{"compound": "B1 MgO", "system": "K_{Mg}, charge -1, defect conc. 1E20 cm-3, w/o free-carrier scattering", "method": "HSE06 (partly with r2SCAN force constants) + T-matrix and Boltzmann transport", "remark": "the same calculation in r2SCAN missed its lab check on dopants that give free carriers; the defect's scattering is probably a little low", "average rate of phonon scattering by defects at 2 THz from bond-stiffness changes alone [ns⁻¹]": 0.27, "average rate of phonon scattering by defects at 3 THz from bond-stiffness changes alone [ns⁻¹]": 1.4, "average rate of phonon scattering by defects at 4 THz from bond-stiffness changes alone [ns⁻¹]": 4.5, "average rate of phonon scattering by defects at 6 THz from bond-stiffness changes alone [ns⁻¹]": 30, "average rate of phonon scattering by defects at 8 THz from bond-stiffness changes alone [ns⁻¹]": 120, "average rate of phonon scattering by defects at 12 THz from bond-stiffness changes alone [ns⁻¹]": 170}
{"compound": "gas-phase reaction WOF4(NCMe) → WOF4 + MeCN", "system": "NCMe: acetonitrile", "method": "CCSD(T)//PBE0-D3(BJ)", "bond-breaking enthalpy at 298 K [kJ mol⁻¹]": 77.2}
{"compound": "amorphous InGaZnO4 with 6.9 OH per nm²", "system": "surface O atom (bonded to H and In, and to Al of the adsorbate; 0.4 Å above the adsorbate-free surface's top heavy atom) beside the adsorbed product of the step O-H* + AlMe3 → O-AlMe2* + CH4, coverage 0.86 per nm²", "method": "HSE06 ΔSCF on r2SCAN+rVV10 geometries", "remark": "its lab check passed, but had no case like this; one small patch, and a learned potential made the glass; the surface is metastable, as it has a lower form; the product may have lower forms", "O 1s core-electron binding energy (CEBE) from the adsorbate-free substrate's vacuum level on a scale anchored to one measured line [eV]": 536.83, "oxygen 1s core-electron binding energy shift (ΔCEBE) from the same level in the substrate [eV]": 2.29}
{"compound": "a free-standing (010) film of 6 cation layers cut from monoclinic (P21/c) ZrO2", "system": "with 2 × (O replaced by 2 F) on each face per 27 Å² cell", "method": "r2SCAN+rVV10", "remark": "not checked against measurements", "surface excess stress parallel to the cell edge of length 5.13 Å (positive values indicate tension) [N/m]": 0.15, "transverse surface stress (90° to the 5.13 Å cell axis, tensile > 0) [N/m]": -0.83, "shear surface stress abs(f_12) (axis 1 along the 5.13 Å lattice vector) [N/m]": 0.30}
{"compound": "lone lead adatom on suspended monolayer graphene with a subnanometre one-ring pore (six C atoms removed) whose 6 edge atoms are each capped by one hydrogen atom", "system": "saddle-point geometry for through-sheet diffusion", "method": "r2SCAN+rVV10", "sheet deformation energy [eV]": 2.36}
{"compound": "free-standing wurtzite (P6_3mc) GaN(11-20) slab with 10 cation layers", "system": "after adsorption of 1 NH3 per 29 Å² on each of the two surfaces", "method": "PBEsol on r2SCAN+rVV10 geometries", "remark": "not checked against measurements", "E_surf (mean of both faces, relative to the crystal and free NH3 at 0 K) [J/m²]": 0.9, "ΔE vs. bulk WZ (P63mc) + free NH3 at 0 K [meV per cation]": 161.3, "adsorption energy per NH3 relative to the bare film (negative if favorable) [eV]": -1.717}
{"compound": "tetragonal (P42/nmc) HfO2 with Co on 9.38% of the cation sites and compensating vacancies on 4.69% of the O sites", "system": "stress-free, one quasi-random Hf29Co3O61 cell", "method": "r2SCAN", "remark": "not checked against measurements; the tetragonal cell is distorted, and is tetragonal only on average", "shortest pseudocubic lattice parameter [Å]": 5.075, "intermediate-length cell edge in the pseudocubic setting [Å]": 5.085, "longest edge of the pseudocubic cell [Å]": 5.108}
{"compound": "metal-insulator-metal stack (amorphous HfO2, Ti3AlC(001) electrodes)", "system": "Hf atom (bonded to 5 O at 2.05 to 2.26 Å, 1 Al at 3.07 Å and 1 Ti at 3.16 Å; 2.1 Å into the amorphous HfO2 from the electrode's outer plane) in a stack", "method": "r2SCAN", "remark": "one small model of the interface; the stack's own moments are left out", "Bader atomic charge Q_B(Hf) in the electronic ground state [e]": 1.89, "on-site electron population difference, core-hole state minus ground state, in bands within ~1 eV of E_F": 0.81}
{"compound": "the gas-phase dissociation SnOF2 → SnF2 + O", "method": "r2SCAN-D4//ωB97X-D3(BJ)", "remark": "not checked against measurements", "BDE at 0 K [eV]": 2.09}
{"compound": "N_O in amorphous In-Ga-Zn-O (In:Ga:Zn = 1:3:2)", "system": "mean over sites, E_F = E_CBM, vs. ½N2 and ½O2", "method": "HSE06", "remark": "a learned potential made the glass; not checked against measurements, and a related check on crystals missed", "energy required to form the defect in charge state +1 [eV]": 5.90, "energy required to form the defect in charge state -1 [eV]": 3.54}
{"compound": "Sc3Rh5B2 (scandium rhodium boride)", "space_group": "P4/mbm", "system": "r²SCAN geometry", "method": "r2SCAN + Boltzmann transport with a constant mean free path", "remark": "this method missed its lab check; so anisotropic that a polycrystal's value can lie far from the mean", "low-field Hall coefficient R_0 for H ∥ a at T = 295 K [×10⁻¹⁰ m³/C]": 6.44, "ordinary part of the weak-field Hall coefficient at 295 K for H//c (R_H < 0 if electron-like) [×10⁻¹⁰ m³/C]": 18.0, "ordinary ⟨R_H⟩ (295 K, B → 0, orientation average) [×10⁻¹⁰ m³/C]": 10.3}
{"compound": "atomic Cl adsorbed on bare RuO2(110)", "system": "coverage 0.85 per nm²", "method": "r2SCAN+rVV10", "remark": "the slab's magnetism is unchecked; the slab's magnetism is probably much exaggerated", "energy cost of deforming the surface to its adsorbed geometry [eV]": 0.28, "interaction energy (E_int) of the distorted fragments, adsorbate and surface [eV]": -3.26, "E_ads,nl (nonlocal dispersion part of the adsorption energy) [eV]": -0.18, "ΔZPE of adsorption [eV]": 0.03, "highest adsorbate harmonic frequency [cm^-1]": 356}
{"compound": "amorphous indium-gallium oxide (1:1 In:Ga)", "system": "O atom (bonded to 3 In at 2.02 to 2.16 Å), sample 1, generated by quenching, no defect introduced", "method": "r2SCAN with semicore states", "remark": "such values missed their lab check; a learned potential made the glass", "¹⁷O quadrupole coupling constant (C_Q) [MHz]": 6.21}
{"compound": "gaseous SiCl2(NCMe)⁺", "system": "doublet, cation of: (acetonitrile)dichlorosilicon", "method": "ωB97X-D3(BJ)", "net Hirshfeld charge on the Si atom [e]": 0.47, "Hirshfeld partial charge on each chlorine atom [e]": 0.01, "Hirshfeld charge on the acetonitrile ligand [e]": 0.52, "net Hirshfeld spin population at the Si site": 0.68, "Hirshfeld spin population ρ_spin of each Cl": 0.12, "Hirshfeld spin population on the acetonitrile ligand": 0.08}
{"compound": "Ti_n cluster (n = 4) adsorbed on a 1T-phase HfS2 monolayer", "system": "lowest-energy structure found, unreacted with the surface", "method": "rev-vdW-DF2", "remark": "the same calculation in r2SCAN+rVV10 missed its lab check", "island binding energy per atom with respect to well-separated adatoms (> 0 if bound) [eV]": -0.22, "energy cost of splitting off one atom as an isolated adatom [eV]": -0.82, "excess energy per atom relative to the bulk metal [eV]": 0.92, "average binding energy per atom of the supported cluster, free-atom reference (positive = bound) [eV]": 4.46, "energy required to break up into separate 2- and 2-atom clusters on the surface [eV]": -0.65}
{"compound": "additional Zn adatom on Mo(110) already carrying 14.3 Zn atoms/nm²", "system": "1.12 nm² surface supercell", "method": "RPBE//rev-vdW-DF2", "remark": "the same calculation in rev-vdW-DF2 missed its lab check on clean surfaces", "ΔE_ads (negative for stable adsorption) [eV]": -0.29, "ΔE_ads relative to the clean surface (positive = weaker adsorption) [eV]": 0.82}
{"compound": "excess nitrogen atom in a-Ta4N5", "system": "in one cell, at the highest saddle of the easiest endless path, with nearby atoms N 1.47, Ta 2.04, Ta 2.20, Ta 2.32, Ta 2.49 Å away, without zero-point energy", "method": "PBEsol on rescaled r2SCAN geometries", "remark": "not checked against measurements; exchange with the host's own atoms wasn't searched, and may be easier; for H in metallic glasses such barriers are mostly above the measured ones; a learned potential made the glass", "E_a,perm (per atom, vs. N2 gas) [eV]": 1.89, "activation energy for diffusion Q_d [eV]": 3.64}
{"compound": "O-deficient orthorhombic Pca2_1 HfO2 with uncompensated vacancies on 1.56% of the O sites", "system": "Hf32O63 supercell, +2% biaxial strain in the (001) film plane, monodomain, long axis in direction 1 and fluorite-referenced polarization in direction 3", "method": "r2SCAN+rVV10", "frozen-ion piezoelectric stress coefficient e33 [C m⁻²]": 0.58, "e33, ionic part [C m⁻²]": -2.71, "elastic constant C33 without internal-strain relaxation [GPa]": 427}
{"compound": "short-circuited Pt(001)/wurtzite Al0.67Sc0.33N(0001)/Pt(001) capacitor", "system": "thickness 8 cation layers, zigzag-chain ordering of the minority cation, fcc-Pt strained to the film's in-plane lattice, single domain, abrupt interfaces, P pointing from the first layer to the last", "method": "r2SCAN+rVV10", "remark": "not checked against measurements; the electrode is strained by up to 5.8%", "DOS(E_F) of cation plane 7 [per eV per cation]": 0.011, "DOS(E_F) of cation plane 8 [per eV per cation]": 0.024}
{"compound": "Si0.5Ge0.5(100)(2×1) with one H per dimer atom", "system": "etch step (*Ge)Ge(OH)3 + H2O(g) → *GeH + Ge(OH)4(g) (H2O breaking the last Ge-Ge back bond; once the site has reacted with 2 H2O), surface unit cell of 1.22 nm²", "method": "ωB97M-V//r2SCAN+rVV10 with a CCSD(T) cluster correction", "remark": "not checked against measurements; one random arrangement of the alloy", "adsorption energy E_ads prior to reaction, with negative values for exothermic adsorption [eV]": -0.43, "net reaction energy including product desorption, relative to the separated reactants [eV]": 0.22, "reaction energy from the separated reactants to the adsorbed products, before desorption [eV]": -0.30, "product desorption energy [eV]": 0.52}
{"compound": "clean Cu(111)", "system": "reaction BuCCH → C6H9* + H* (by C-H scission; BuCCH = 1-hexyne), 0.88 nm² surface unit cell", "method": "rev-vdW-DF2//r2SCAN+rVV10", "remark": "not checked against measurements", "ΔE_rxn (separated reactants → adsorbed products) [eV]": -1.04}
{"compound": "surface decomposition of Al(CH3)3Cl* to Al(CH3)3* + Cl* on the Al termination of θ-CuAl2(001)", "method": "r2SCAN+rVV10//rev-vdW-DF2", "remark": "this method puts whole depositions too far uphill", "reaction energy with each species adsorbed separately [eV]": -0.18}
{"compound": "unmodified anatase TiO2(101)", "system": "etch step *OH + *OH → *O + H2O(g) (H2O forming from OH and a neighbouring OH; once the site has reacted with 2 HF), surface unit cell of 1.16 nm²", "method": "RPBE//r2SCAN+rVV10", "remark": "not checked against measurements; the initial surface may have a lower form", "reaction energy including product desorption [eV]": 0.42, "E_rxn to the adsorbed product state [eV]": 0.31}
{"compound": "hydroxylated wurtzite ZnO(0001), with 5.6 bridging OH per nm²", "system": "Sn atom (in C6H18N3Sn; bonded to 3 N, and to 2 O of the surface) of the adsorbed product of the step O-H* + Sn(NMe2)4 → O-Sn(NMe2)3* + HNMe2, coverage 0.92 per nm²", "method": "r2SCAN ΔSCF on r2SCAN+rVV10 geometries", "remark": "its lab check passed, but had no case like this; the slab has an unscreened polarization field; the slab's own field lowers the top's lines by roughly 0.2 eV against the substrate's; its calibration, in a metal, may not carry over; the product may have lower forms", "Sn 3d5/2 core-electron binding energy (CEBE) from the adsorbate-free substrate's vacuum level on a scale anchored to one measured line [eV]": 489.21}
{"compound": "OH-functionalized amorphous SiO2 at 4.1 OH/nm²", "system": "etch step (*O)2SiF2 + H2O(g) + H2O(g) → (*O)SiF2(OH) + *OH + H2O(g) (H2O breaking the Si-O back bond, with a second H2O as the proton's relay; once the site has reacted with 1 HF), central Si with r(Si–F) = 1.57, 1.58 Å and r(Si–O) = 1.60, 1.61 Å before reaction, scissile bond 1.61 Å, A_cell = 1.45 nm²", "method": "rev-vdW-DF2//r2SCAN+rVV10", "remark": "r2SCAN+rVV10 missed its lab check on barriers; one patch of a glass that a learned potential made; one site of one small amorphous model; the surface is metastable, as it has a lower form", "reaction barrier measured from the adsorbed initial state [eV]": 0.88, "transition-state energy relative to the separated reactants [eV]": -0.51, "ΔE_overall (maximum of later-state minus earlier-state energy, incl. desorption) [eV]": 0.88}
{"compound": "gas-phase reaction Al(iPr-amd)3 + H2O → Al(OH)(iPr-amd)2 + HiPr-amd", "system": "iPr-amd: N,N'-diisopropylacetamidinato", "method": "transition-state theory on ωB97M(2)//PBE0-D3(BJ)", "remark": "not checked against measurements; the barrier from the reactants' complex may be much higher", "log10 k_eff (s⁻¹) per molecule at 100 Pa co-reactant pressure and 200 °C": -3.8, "log10 k_eff (s⁻¹) per molecule at 100 Pa co-reactant pressure and 300 °C": -2.8, "log10 k_eff (s⁻¹) per molecule at 100 Pa co-reactant pressure and 400 °C": -2.1}
{"compound": "Si substituting for Ni at the coincidence interface of Pnma NiSi(010) with Ta-terminated WC-type TaN(0001)", "system": "5:19 surface-cell coincidence at 7.4° rotation, TaN strained by 3.5% and -3%, one antisite atom per 1.42 nm²", "method": "r2SCAN", "remark": "not checked against measurements; an idealized interface, with no sites tried inside the TaN; a lower, rearranged form on a fracture surface isn't counted; the host has moments that may be an artifact; the conductor would break within itself first", "surface segregation energy of an antisite defect in bulk NiSi to the NiSi fracture surface, negative if bound [eV]": -2.82}
{"compound": "amorphous indium-gallium oxide (1:5 In:Ga)", "system": "Ga atom (bonded to 4 O; to 5 O without the defect; 3.27 Å from the defect) at an O vacancy (charge +2; the missing O was bonded to 1 In and 3 Ga; nearest metals In at 2.0 Å, Ga at 2.2 Å, Ga at 2.4 Å, Ga at 2.8 Å and Ga at 3.3 Å)", "method": "r2SCAN", "remark": "such values missed their lab check; a learned potential made the glass; includes a lasting rearrangement of the glass", "⁷¹Ga quadrupole coupling C_Q (eQV_zz/h) [MHz]": -21.4, "quadrupolar asymmetry parameter η_Q": 0.76}
{"compound": "CH3Cl* → CH3* + Cl* on the Si-terminated (10-11) surface of hexagonal MoSi2", "method": "harmonic transition-state theory on optB88-vdW//rev-vdW-DF2", "remark": "the same calculation in rev-vdW-DF2 missed its lab check on barriers", "log10 k_fwd (s⁻¹) at 200 °C": 1.5, "log10 k_fwd (s⁻¹) at 300 °C": 3.2, "log10 k_fwd (s⁻¹) at 400 °C": 4.4, "log10 of the reverse rate constant in s⁻¹ at 300 °C, per site at unit coverages": -11.2, "log10 of the reactive uptake coefficient per gas-surface collision at T = 300 °C": -7.9}
{"compound": "gaseous F2⁻", "system": "doublet, much stretched, anion of: fluorine", "method": "ωB97X-D3(BJ)", "F–F separation [Å]": 1.957}
{"compound": "amorphous multicomponent oxide with In, Ga and Zn cations in a mole ratio of 10:1:1", "system": "O atom (bonded to 3 In and 1 Zn at 2.11 to 2.24 Å), sample 1, generated by quenching, no defect introduced", "method": "r2SCAN", "remark": "such values missed their lab check; a learned potential made the glass", "¹⁷O quadrupole coupling constant (C_Q) [MHz]": 3.50, "quadrupolar asymmetry parameter η_Q": 0.26}
{"compound": "H_i close to the Si(001)–Si3N4 boundary", "system": "0.5 Å into the Si from interface 1, bonded to 1 N at charge +1, bonded to 1 Si at charge -1, Fermi level at the VBM of Si, against H2 molecules", "method": "HSE06", "remark": "one site in one model; its depth differs with its charge; not checked against measurements", "formation energy of the +1 charge state [eV]": -0.39, "formation energy of the -1 charge state [eV]": 1.45}